Computed values

| Compound | System | Theory | Remark | Orders of magnitude by which uptake on W(110) is faster than on Si3N4 at 250 °C | Orders of magnitude by which uptake on W(110) is faster than on Si3N4 at 400 °C | Orders of magnitude by which uptake on W(110) is faster than on Si3N4 at 550 °C |
|---|---|---|---|---|---|---|
| clean W(110) vs. a-Si3N4 bearing 4.3 NH2/nm² and 4.3 NH/nm² | initial uptake of MoCl5 after the inhibitor (dimethylamino)trimethylsilane (100 Pa; a full layer wherever it stays), P_prec = 10 Pa | transition-state theory on r2SCAN+rVV10 (no better than guessing on published processes) | this method missed its lab check on sticking probabilities; first steps on ideal surfaces, not a film's selectivity; one patch of a glass that a learned potential made; the slab has a lower form; this approach missed its lab check on selectivity; uptake on Si3N4 may be too high; uptake on W(110) may be too high | 0.0 | 0.1 | 0.5 |